Q: What does r²SCAN give for Zr₆Y₂N₉ (P3̄1m)?
A: The atomic volume is 13.3 Å^3/atom.

Task: estimate the r²SCAN+rVV10 result for TcMo₁₇S₃₆ (Amm2).
Answer: atomic volume 18.1 Å^3/atom